Relaxed structures from a DFT study of the reaction O-H* + Ti(OEt)4 → O-Ti(OEt)3* + EtOH (first ligand exchange) on hydroxylated anatase TiO2(001), with 4.7 terminal OH per nm²

They can include metastable forms and reference structures, such as a clean host or a free molecule. Learned potentials proposed many of the starting structures, and made any amorphous part.

A slab (C6H26O81Ti37), relaxed in r2SCAN+rVV10 with the first 63 atoms held:
150
Lattice="11.3252 0 0 0 11.3252 0 0 0 30" pbc="T T F"
H 8.209 0.358 6
H 1.219 0.565 6.51
H 5.074 3.08 6.616
O 7.602 0.597 6.709
H 11.316 2.146 6.725
O 0.296 0.587 6.818
O 3.492 0.589 6.821
H 3.692 1.567 6.768
H 7.426 2.144 6.76
O 11.254 3.138 6.787
O 4.137 3.077 6.883
O 7.269 3.125 6.881
O 0.017 5.879 7.621
O 3.733 5.895 7.627
O 7.56 5.909 7.598
O 11.28 9.149 7.622
O 3.805 9.166 7.598
O 7.571 9.197 7.658
Ti 11.31 4.165 8.206
Ti 3.755 10.856 8.22
Ti 7.536 10.867 8.233
Ti 3.772 4.221 8.28
Ti 7.527 4.213 8.252
Ti 11.322 10.812 8.269
Ti -0.001 7.499 8.414
Ti 3.772 7.538 8.405
Ti 7.549 7.511 8.417
O 5.666 11.151 8.643
O 1.909 3.917 8.657
O 9.411 4.004 8.693
O 9.453 11.131 8.65
O 5.644 4.198 8.778
O 5.663 7.532 8.775
O 9.434 7.519 8.785
O 1.884 7.566 8.78
O 1.871 10.9 8.752
O 3.765 3.738 10.233
O 7.541 3.722 10.218
O 11.323 3.737 10.187
O 7.551 11.246 10.197
O 11.315 11.25 10.237
O 3.781 11.277 10.204
O 3.774 7.502 10.328
O 7.546 7.479 10.333
O 11.324 7.494 10.337
Ti 1.874 3.714 10.639
Ti 9.431 3.734 10.633
Ti 5.655 11.305 10.639
Ti 9.438 11.298 10.65
Ti 5.659 3.75 10.664
Ti 1.887 7.501 10.727
Ti 5.658 7.518 10.728
Ti 9.437 7.509 10.728
Ti 1.89 11.271 10.658
O 1.876 1.839 11.058
O 5.665 1.846 11.059
O 9.434 1.844 11.06
O 1.883 5.615 11.093
O 5.657 5.631 11.125
O 9.435 5.617 11.103
O 1.894 9.389 11.119
O 5.66 9.404 11.093
O 9.427 9.398 11.096
O 1.884 11.284 12.646
O 5.625 11.302 12.624
O 9.451 11.294 12.622
O 1.876 3.718 12.676
O 5.671 3.722 12.688
O 9.422 3.712 12.696
O 1.895 7.503 12.682
O 5.659 7.526 12.692
O 9.448 7.512 12.694
Ti 1.888 9.404 13.033
Ti 5.655 9.42 13.019
Ti 9.449 9.406 13.019
Ti 9.422 1.84 13.095
Ti 1.864 1.853 13.079
Ti 5.646 1.861 13.083
Ti 1.902 5.607 13.128
Ti 5.707 5.613 13.135
Ti 9.416 5.596 13.129
O 0.008 9.381 13.42
O 3.77 9.376 13.425
O 7.55 9.433 13.379
O 3.751 1.793 13.515
O 7.524 1.76 13.535
O 11.31 1.791 13.519
O 7.561 5.642 13.513
O 0.002 5.613 13.565
O 3.794 5.598 13.568
O 1.905 5.964 15.038
O 1.888 9.439 14.995
O 5.661 9.519 14.965
O 9.445 9.513 14.954
O 1.862 1.67 15.064
O 9.443 1.662 15.078
O 5.61 1.776 15.08
O 9.428 5.792 15.106
O 5.699 5.871 15.086
Ti 3.777 9.419 15.335
Ti 11.323 9.419 15.339
Ti 7.556 9.507 15.277
Ti 3.753 1.437 15.482
Ti 11.312 1.408 15.5
Ti 7.502 1.6 15.526
H 8.782 3.805 15.548
Ti 0.014 6.098 15.515
Ti 3.795 6.094 15.524
Ti 7.541 6.079 15.641
O 7.879 3.602 15.834
O 7.577 7.846 15.987
O 7.568 11.191 16.009
O 3.828 7.812 16.14
O 11.271 7.806 16.138
O 3.763 11.102 16.105
O 11.323 11.074 16.142
O 0.143 5.071 16.942
O 3.801 5.053 16.945
O 0.012 2.497 16.987
O 3.584 2.494 17.012
H 0.235 4.083 16.953
H 3.764 4.057 16.993
O 7.014 2.015 17.42
H 2.709 2.417 17.418
O 7.476 5.57 17.357
H 10.541 2.636 17.549
H 5.903 0.321 17.752
Ti 7.647 3.831 17.92
C 6.401 1.094 18.34
O 9.334 3.541 18.536
H 8.204 11.298 18.686
H 5.267 6.216 18.845
H 5.641 1.646 18.896
H 10.153 6.082 18.881
C 7.441 0.5 19.261
O 6.593 3.933 19.349
H 4.549 3.884 19.361
H 11.118 3.856 19.471
C 10.06 4.077 19.645
C 9.855 5.568 19.794
H 7.924 1.28 19.853
C 5.368 4.355 19.915
C 5.234 5.861 19.874
H 6.97 11.117 19.945
H 8.81 5.799 20.007
H 4.276 6.153 20.308
H 6.037 6.336 20.441
H 9.742 3.541 20.546
H 10.467 5.94 20.618
H 5.337 3.982 20.946

A slab (C6H26O81Ti37), relaxed in r2SCAN+rVV10 with the first 63 atoms held:
150
Lattice="11.3252 0 0 0 11.3252 0 0 0 30" pbc="T T F"
H 8.209 0.358 6
H 1.219 0.565 6.51
H 5.074 3.08 6.616
O 7.602 0.597 6.709
H 11.316 2.146 6.725
O 0.296 0.587 6.818
O 3.492 0.589 6.821
H 3.692 1.567 6.768
H 7.426 2.144 6.76
O 11.254 3.138 6.788
O 4.137 3.077 6.883
O 7.269 3.125 6.881
O 0.017 5.879 7.621
O 3.733 5.895 7.627
O 7.56 5.909 7.598
O 11.28 9.149 7.622
O 3.805 9.166 7.598
O 7.571 9.197 7.658
Ti 11.31 4.165 8.206
Ti 3.755 10.856 8.22
Ti 7.536 10.867 8.233
Ti 3.772 4.221 8.28
Ti 7.527 4.213 8.252
Ti 11.322 10.812 8.269
Ti -0.001 7.499 8.414
Ti 3.772 7.538 8.405
Ti 7.549 7.511 8.417
O 9.453 11.131 8.65
O 5.666 11.151 8.643
O 1.91 3.917 8.657
O 9.411 4.004 8.693
O 5.644 4.198 8.778
O 5.663 7.532 8.775
O 9.434 7.519 8.785
O 1.884 7.566 8.78
O 1.871 10.9 8.752
O 3.765 3.738 10.233
O 7.541 3.722 10.218
O 11.323 3.737 10.187
O 7.551 11.246 10.197
O 11.315 11.25 10.237
O 3.781 11.277 10.204
O 3.774 7.502 10.328
O 7.546 7.479 10.333
O 11.324 7.494 10.337
Ti 1.874 3.714 10.639
Ti 9.431 3.734 10.633
Ti 5.655 11.305 10.639
Ti 9.438 11.298 10.65
Ti 5.659 3.75 10.664
Ti 1.887 7.501 10.727
Ti 5.658 7.518 10.728
Ti 9.437 7.51 10.728
Ti 1.89 11.271 10.658
O 1.876 1.839 11.058
O 5.665 1.846 11.06
O 9.434 1.844 11.06
O 1.883 5.615 11.093
O 5.657 5.632 11.125
O 9.435 5.617 11.103
O 1.894 9.389 11.119
O 5.66 9.404 11.093
O 9.427 9.398 11.096
O 5.651 11.284 12.602
O 9.433 11.301 12.639
O 1.884 3.721 12.666
O 5.661 3.723 12.699
O 9.422 3.726 12.673
O 1.904 7.501 12.691
O 5.655 7.521 12.693
O 9.407 7.51 12.685
O 1.893 11.298 12.655
Ti 1.895 9.416 13.031
Ti 5.657 9.409 13.024
Ti 9.419 9.423 13.02
Ti 5.658 1.828 13.076
Ti 1.883 1.864 13.115
Ti 9.445 1.877 13.103
Ti 1.874 5.604 13.116
Ti 5.659 5.596 13.123
Ti 9.428 5.609 13.117
O 3.778 9.418 13.43
O 7.535 9.415 13.421
O 11.32 9.378 13.371
O 3.771 1.828 13.532
O 7.558 1.804 13.509
O 11.319 1.817 13.542
O 3.771 5.633 13.547
O 11.318 5.61 13.514
O 7.532 5.63 13.563
O 5.675 1.407 14.965
O 1.887 9.449 14.977
O 5.658 9.442 14.992
O 9.426 9.433 14.961
O 1.903 1.755 15.103
O 9.407 1.787 15.118
O 1.886 5.789 15.082
O 5.64 5.823 15.103
O 9.431 5.809 15.062
Ti 3.771 9.42 15.344
Ti 7.546 9.402 15.341
Ti 11.318 9.364 15.257
Ti 3.796 1.403 15.503
Ti 7.551 1.388 15.467
Ti 0.007 1.582 15.539
Ti 11.301 5.8 15.53
Ti 3.766 6.063 15.509
Ti 7.547 6.056 15.546
O 11.322 7.674 15.832
O 11.301 11.171 15.89
O 11.32 3.873 15.991
O 3.738 7.76 16.106
O 7.563 7.77 16.135
O 7.609 11.051 16.137
O 3.729 11.051 16.161
O 4.16 2.461 16.903
O 7.134 2.502 16.885
H 4.059 3.46 16.909
H 7.469 4.049 16.999
O 3.722 4.975 16.98
O 7.599 5.037 16.99
H 6.174 2.48 17.079
O 0.041 1.894 17.491
H 2.931 4.794 17.541
O 11.233 5.773 17.535
Ti 0.076 3.858 17.866
H 1.65 7.787 17.875
H 11.227 1.147 18.076
H 10.479 7.576 18.13
O 1.777 3.943 18.546
C 11.162 6.814 18.513
C 1.21 7.386 18.789
H 8.351 2.973 18.977
H 2.678 2.172 19.054
O 10.247 3.72 19.225
H 1.877 6.618 19.183
H 4.31 4.022 19.427
H 8.171 5.422 19.405
H 10.724 6.377 19.415
C 2.364 3.102 19.539
H 1.136 8.188 19.527
C 8.962 3.453 19.749
C 3.55 3.793 20.175
C 8.301 4.727 20.234
H 1.604 2.866 20.295
H 9.084 2.743 20.576
H 7.316 4.498 20.646
H 3.246 4.723 20.658
H 3.996 3.142 20.93
H 8.9 5.197 21.016

A slab (C6H26O81Ti37), relaxed in r2SCAN+rVV10 with the first 63 atoms held:
150
Lattice="11.3252 0 0 0 11.3252 0 0 0 30" pbc="T T F"
H 8.209 0.358 6
H 1.219 0.565 6.51
H 5.074 3.08 6.616
O 7.602 0.597 6.709
H 11.316 2.146 6.725
O 0.296 0.587 6.818
O 3.492 0.589 6.821
H 3.692 1.567 6.768
H 7.426 2.144 6.76
O 11.254 3.138 6.787
O 4.137 3.077 6.883
O 7.269 3.125 6.881
O 0.017 5.879 7.621
O 3.733 5.895 7.627
O 7.56 5.909 7.598
O 11.28 9.149 7.622
O 3.805 9.166 7.598
O 7.571 9.197 7.658
Ti 11.31 4.165 8.206
Ti 3.755 10.856 8.22
Ti 7.536 10.867 8.233
Ti 3.772 4.221 8.28
Ti 7.527 4.213 8.252
Ti 11.322 10.812 8.269
Ti -0.001 7.499 8.414
Ti 3.772 7.538 8.405
Ti 7.549 7.511 8.417
O 5.666 11.151 8.643
O 1.909 3.917 8.657
O 9.411 4.004 8.693
O 9.453 11.131 8.65
O 5.644 4.198 8.778
O 5.663 7.532 8.775
O 9.434 7.519 8.785
O 1.884 7.566 8.78
O 1.871 10.9 8.752
O 3.765 3.738 10.233
O 7.541 3.722 10.218
O 11.323 3.737 10.187
O 7.551 11.246 10.197
O 11.315 11.25 10.237
O 3.781 11.277 10.204
O 3.774 7.502 10.328
O 7.546 7.479 10.333
O 11.324 7.494 10.337
Ti 1.874 3.714 10.639
Ti 9.431 3.734 10.633
Ti 5.655 11.305 10.639
Ti 9.438 11.298 10.65
Ti 5.659 3.75 10.664
Ti 1.887 7.501 10.727
Ti 5.658 7.518 10.728
Ti 9.437 7.509 10.728
Ti 1.89 11.271 10.658
O 1.876 1.839 11.058
O 5.665 1.846 11.059
O 9.434 1.844 11.06
O 1.883 5.615 11.093
O 5.657 5.631 11.125
O 9.435 5.617 11.103
O 1.894 9.389 11.119
O 5.66 9.404 11.093
O 9.427 9.398 11.096
O 5.655 11.299 12.626
O 9.428 11.284 12.612
O 1.887 3.726 12.672
O 5.651 3.728 12.691
O 9.43 3.722 12.683
O 1.879 7.511 12.673
O 5.667 7.52 12.698
O 9.428 7.507 12.693
O 1.887 11.293 12.655
Ti 1.882 9.415 13.037
Ti 5.659 9.418 13.029
Ti 9.43 9.405 13.028
Ti 5.654 1.845 13.11
Ti 9.427 1.836 13.081
Ti 1.889 1.861 13.103
Ti 1.882 5.611 13.099
Ti 5.665 5.594 13.119
Ti 9.434 5.582 13.123
O 3.771 9.425 13.424
O 7.546 9.439 13.428
O 11.318 9.414 13.429
O 7.544 1.846 13.528
O 11.323 1.825 13.51
O 3.78 5.631 13.535
O 11.319 5.603 13.547
O 3.763 1.83 13.554
O 7.541 5.619 13.564
O 9.44 1.445 14.982
O 5.67 1.592 15.049
O 1.895 6.003 15.002
O 1.883 9.386 14.986
O 5.659 9.434 14.978
O 9.431 9.425 14.983
O 1.853 1.695 15.087
O 5.64 5.785 15.121
O 9.442 5.81 15.093
Ti 3.769 9.429 15.341
Ti 7.545 9.426 15.349
Ti 11.319 9.403 15.348
Ti 3.775 1.43 15.542
Ti 7.555 1.402 15.502
Ti 11.317 1.394 15.47
Ti 0.012 6.075 15.52
Ti 3.774 6.096 15.493
Ti 7.552 6.06 15.545
O 3.805 7.773 16.116
O 7.54 7.759 16.118
O 11.301 7.77 16.143
O 3.747 11.05 16.15
O 0.03 11.051 16.131
O 7.537 11.038 16.17
O 7.756 2.515 16.868
O 10.97 2.547 16.872
O 3.425 5.015 16.949
O 3.826 2.466 16.956
H 3.763 3.457 17.031
H 7.637 3.495 16.986
H 0.071 4.065 16.997
O 0.264 5.045 16.952
H 10.036 2.549 17.143
O 7.565 5.101 17.058
H 2.482 5.01 17.195
H 9.531 9.095 17.826
H 5.619 8.619 17.887
H 10.971 7.206 18.636
H 3.53 7.526 18.732
H 5.67 2.842 18.846
Ti 7.543 5.884 18.794
O 6.105 6.926 18.911
C 5.553 8.225 18.908
C 9.868 9.048 18.863
H 10.765 9.662 18.963
O 9.027 6.804 19.054
C 10.161 7.613 19.247
H 3.681 9.193 19.315
H 4.807 4.298 19.371
C 4.113 8.191 19.37
H 9.086 9.472 19.495
H 6.159 8.871 19.555
C 5.316 3.395 19.716
O 7.441 4.53 19.96
H 4.587 2.773 20.239
H 10.46 7.543 20.299
H 4.045 7.839 20.401
C 6.471 3.747 20.63
H 6.974 2.842 20.986
H 6.123 4.303 21.509

A slab (C6H26O81Ti37), relaxed in r2SCAN+rVV10 with the first 63 atoms held:
150
Lattice="11.3252 0 0 0 11.3252 0 0 0 30" pbc="T T F"
H 8.209 0.358 6
H 1.219 0.565 6.51
H 5.074 3.08 6.616
O 7.602 0.597 6.709
H 11.316 2.146 6.725
O 0.296 0.587 6.818
O 3.492 0.589 6.821
H 3.692 1.567 6.768
H 7.426 2.144 6.76
O 11.254 3.138 6.787
O 4.137 3.077 6.883
O 7.269 3.125 6.881
O 0.017 5.879 7.621
O 3.733 5.895 7.627
O 7.56 5.909 7.598
O 11.28 9.149 7.622
O 3.805 9.166 7.598
O 7.571 9.197 7.658
Ti 11.31 4.165 8.206
Ti 3.755 10.856 8.22
Ti 7.536 10.867 8.233
Ti 3.772 4.221 8.28
Ti 7.527 4.213 8.252
Ti 11.322 10.812 8.269
Ti -0.001 7.499 8.414
Ti 3.772 7.538 8.405
Ti 7.549 7.511 8.417
O 5.666 11.151 8.643
O 1.909 3.917 8.657
O 9.411 4.004 8.693
O 9.453 11.131 8.65
O 5.644 4.198 8.778
O 5.663 7.532 8.775
O 9.434 7.519 8.785
O 1.884 7.566 8.78
O 1.871 10.9 8.752
O 3.765 3.738 10.233
O 7.541 3.722 10.218
O 11.323 3.737 10.187
O 7.551 11.246 10.197
O 11.315 11.25 10.237
O 3.781 11.277 10.204
O 3.774 7.502 10.328
O 7.546 7.479 10.333
O 11.324 7.494 10.337
Ti 1.874 3.714 10.639
Ti 9.431 3.734 10.633
Ti 5.655 11.305 10.639
Ti 9.438 11.298 10.65
Ti 5.659 3.75 10.664
Ti 1.887 7.501 10.727
Ti 5.658 7.518 10.728
Ti 9.437 7.509 10.728
Ti 1.89 11.271 10.658
O 1.876 1.839 11.058
O 5.665 1.846 11.059
O 9.434 1.844 11.06
O 1.883 5.615 11.093
O 5.657 5.631 11.125
O 9.435 5.617 11.103
O 1.894 9.389 11.119
O 5.66 9.404 11.093
O 9.427 9.398 11.096
O 5.651 11.299 12.626
O 9.433 11.284 12.611
O 1.886 3.726 12.672
O 5.652 3.728 12.691
O 9.43 3.722 12.684
O 1.877 7.511 12.671
O 5.667 7.52 12.697
O 9.427 7.507 12.693
O 1.888 11.294 12.657
Ti 1.88 9.415 13.038
Ti 5.658 9.418 13.029
Ti 9.432 9.405 13.029
Ti 5.656 1.845 13.112
Ti 9.429 1.836 13.082
Ti 1.89 1.861 13.106
Ti 1.879 5.611 13.095
Ti 5.663 5.594 13.117
Ti 9.433 5.582 13.123
O 3.77 9.423 13.426
O 7.546 9.441 13.425
O 11.318 9.41 13.432
O 0.001 1.826 13.515
O 7.545 1.842 13.525
O 3.776 5.631 13.527
O 11.318 5.602 13.546
O 3.763 1.833 13.561
O 7.54 5.619 13.564
O 9.442 1.439 14.981
O 5.673 1.585 15.048
O 1.893 6.019 14.996
O 1.882 9.381 14.989
O 5.658 9.434 14.977
O 9.431 9.421 14.983
O 1.856 1.696 15.095
O 5.635 5.789 15.116
O 9.441 5.811 15.094
Ti 3.768 9.43 15.343
Ti 7.544 9.42 15.344
Ti 11.318 9.397 15.353
Ti 3.779 1.434 15.548
Ti 7.557 1.388 15.5
Ti 11.319 1.388 15.474
Ti 0.01 6.075 15.518
Ti 3.768 6.103 15.482
Ti 7.547 6.055 15.541
O 3.811 7.776 16.121
O 7.539 7.754 16.109
O 0.029 11.045 16.135
O 11.294 7.767 16.155
O 7.537 11.028 16.173
O 3.748 11.053 16.15
O 7.758 2.488 16.874
O 10.972 2.538 16.878
O 0.275 5.03 16.936
O 3.423 5.014 16.934
O 3.85 2.467 16.969
H 3.772 3.458 17.028
H 7.64 3.472 16.966
H 0.069 4.052 16.991
O 7.555 5.068 17.033
H 10.042 2.529 17.164
H 2.479 5.003 17.179
H 9.238 8.459 17.967
H 5.649 8.589 17.966
H 3.634 7.33 18.747
Ti 7.48 5.63 18.843
H 10.93 6.795 18.761
O 6.266 6.917 18.94
H 5.855 2.641 19.001
C 5.606 8.159 18.973
C 9.624 8.501 18.988
H 10.441 9.225 19.017
H 4.403 4.666 19.32
O 9.097 6.161 19.362
C 10.119 7.134 19.414
C 4.17 7.996 19.424
H 3.671 8.967 19.423
H 6.153 8.828 19.646
H 8.829 8.852 19.648
O 7.034 4.144 19.732
C 5.936 3.261 19.901
C 4.642 4.005 20.155
H 3.822 3.293 20.271
H 10.5 7.162 20.44
H 4.129 7.583 20.432
H 6.177 2.604 20.742
H 4.714 4.606 21.063
